Calculated properties

formula  symmetry  system  method  mean nearest-neighbour (NN) spacing [Å]  minimum first-shell distance around Pt [Å]  distance from Pt to its farthest first-shell neighbor [Å]
Fe2P-type Pt2Ge  P-62m  uniaxial strain ∥ [1-100]: +2.25%, transverse dimensions constant  PBEsol  2.488  2.438  2.897